Task: estimate the HSE06 on r²SCAN+rVV10 geometries result for a freestanding (011)-oriented ZrO2 thin film 5 cation layers thick, cut from the ferroelectric orthorhombic Pca2_1 phase (polar axis: c, adsorbates: none) (remark: not checked against measurements; it may have no barrier to the lower form; only metastable).
Answer: electron potential energy in vacuum outside the positive polar surface minus that outside the negative one -1.43 eV

Q: What does PBEsol on r²SCAN+rVV10 geometries give for a freestanding (001)-oriented Hf0.5Zr0.5O2 thin film 6 cation layers thick, cut from the ferroelectric orthorhombic Pca2_1 phase (polar axis c, Hf and Zr in alternate planes, with 1 × (O replaced by NH) on each face per 26 Å² cell, faces named by its polarization as cut) (remark: not checked against measurements; the film left that phase as it relaxed, and what it became depends on the search; sensitive to the arrangement of H)?
A: The electron potential energy in vacuum outside the positive polar surface minus that outside the negative one is 0.30 eV.

Q: What does LDA on r²SCAN+rVV10 geometries give for a freestanding (011)-oriented HfO2 thin film 8 cation layers thick, cut from the ferroelectric orthorhombic Pca2_1 phase (polar axis along c, 3 HCl adsorbed on each surface per 37 Å² cell) (remark: not checked against measurements; it may have no barrier to the lower form; sensitive to the arrangement of H; only metastable)?
A: The electron potential energy in vacuum outside the positive polar surface minus that outside the negative one is -0.48 eV.